We ran rev-vdW-DF2 on tetragonal C1 Hf3 N2(1 1 0) [I4/mmm] (9.2 Å film) and found that its vacuum work function is 2.89 eV.
When orthorhombic Hf1 N2 Ti3(0 1 0) [Amm2] (6.9 Å film) is calculated with DFT (PBEsol), the vacuum work function is 3.65 eV.
We ran DFT (PBE) on a (101) film of Ga1 Mn1 (about 9 Å thick ({111} on the underlying cubic axes), with Hg for the outermost Ga) and found that its vacuum work function is 4.53 eV.
We ran DFT (r2SCAN) on hexagonal Au1 Ge1 Sc1(10-10) [P6_3mc] (11.2 Å film) and found that its vacuum work function is 4.86 eV.
When the (010) surface of Fe5Ni [Cmmm] (5.9 Å film) is calculated with DFT (PBEsol), the vacuum work function is 5.01 eV.
When monoclinic Al1 Pb1(1 0 0) [C2/m] (21.1 Å film) is calculated with DFT (PBE), the vacuum work function is 3.83 eV.
We ran DFT (PBEsol) on B20 NiSi(0 0 1) [P2_13] (4.5 Å film) and found that its vacuum work function is 4.80 eV. As measured, NiSi (Pnma) has a work function of 4.82 eV.
We ran WC on a sheet of MoSTe [R3m] (2 layers) (remark: doubtful) and found that its vacuum work function is 5.88 eV.
When monoclinic Cu5 Ni1(0 1 0) [C2/m] (15.1 Å film) is calculated with DFT (r2SCAN), the vacuum work function is 4.39 eV.
We ran DFT (PBEsol) on cubic Pd1 Ru3(1 1 1) [Pm-3m] (17.5 Å film) and found that its vacuum work function is 5.16 eV.
When fcc Pd(0 0 1) (15.5 Å film) is calculated with DFT (PBEsol), the vacuum work function is 5.22 eV. When Pd (Fm-3m) is measured, the work function is 5.12 eV (given as minus the chemical potential of the bulk metal).
We ran DFT (r2SCAN) on tetragonal Ge2 Mo1 Si2 W1(1 1 0) [P4mm] (9.3 Å film) and found that its vacuum work function is 4.31 eV.